Computed values

Within r²SCAN, CmPN3 (space group P21) is found to have a Cm 6d orbital occupancy per atom of 1.4, an occupied Cm 6d band center relative to the Fermi level of -3.21 eV, a Cm 5f orbital occupancy per atom of 7.0, an occupied Cm 5f band center relative to the Fermi level of -2.09 eV, a phosphorus 3p occupation number per atom of 1.3 and a DOS-weighted average of E − E_F over occupied P 3p states of -5.94 eV.
Within r2SCAN+rVV10, HfSe4Br2Cl4 (space group P-1) is found to have a hafnium 5d occupation number per atom of 2.4, a selenium 4p occupation number per atom of 3.7, a bromine 4p occupation number per atom of 5.4, a VBM-referenced center of mass of the occupied Br 4p partial DOS of -1.30 eV, a chlorine 3p occupation number per atom of 5.4 and a VBM-referenced center of mass of the occupied Cl 3p partial DOS of -1.63 eV.
orthorhombic Ca4AuSnN2 (space group Amm2) was studied in r²SCAN, where its gold 5d occupation number per atom equals 9.8, its DOS-weighted average of E − E_F over occupied Au 5d states equals -4.54 eV, its tin 5s occupation number per atom equals 1.7, its DOS-weighted average of E − E_F over occupied Sn 5s states equals -7.23 eV, its tin 5p occupation number per atom equals 3.4 and its DOS-weighted average of E − E_F over occupied Sn 5p states equals -2.17 eV.
Within r²SCAN, orthorhombic Ba8Pd3Au2 (space group Cmmm) is found to have a barium 5p occupation number per atom of 6.0, a DOS-weighted average of E − E_F over occupied Ba 5p states of -14.45 eV, a palladium 4d occupation number per atom of 9.7, a DOS-weighted average of E − E_F over occupied Pd 4d states of -2.77 eV, a gold 5d occupation number per atom of 9.8 and a DOS-weighted average of E − E_F over occupied Au 5d states of -4.77 eV.